Calculated properties

compound	space group	case	theory	remark	result
YPb₂TaO₆	Amm2, No. 38	-	r2SCAN+rVV10	-	volume per atom 15 A^3/atom
CdHgSe₂	Cm, No. 8	-	r2SCAN	doubtful: the gap is so narrow that the bands may be crossed or inverted	calculated minimum direct band gap 0.057 eV
WTe₂	-	atomically thin sheet, -1.6% uniaxial strain in its plane, at right angles to a shortest lattice vector	PW91	-	calculated minimum direct band gap 1.311 eV
InB2P3	R3	+2% biaxial strain in the (11-20) plane	PBE	-	(112̄0) out-of-plane strain -1.032 %